First-principles data

| Compound | Space group | Method | Result |
|---|---|---|---|
| Ni₂PdSc₃ | P4/mmm, #123 | r2SCAN+rVV10 | density of states within about 0.4 eV of the Fermi level 0.631 states/eV per atom |
| Al₃Cr₂ | P4₁32, #213 | PBEsol | bulk modulus 158 GPa |